Simulation summary

According to DFT (r2SCAN), YSc2Mg5 (I4/mmm) has a real part of the relative permittivity at 633 nm of -3.0 and a dielectric loss factor ε″ at 633 nm wavelength of 18.